Computed values

We ran PBEsol on Hf2NbO6 (space group P-3m1) (remark: without LO-TO splitting) and found that its highest phonon wavenumber at q = 0 (without LO–TO splitting) is 588 1/cm.
We ran PBE on V$_{2}$TiTaO$_{8}$ (space group Cm) (-3% (001) biaxial strain) and found that its computed band gap is 0.00 eV.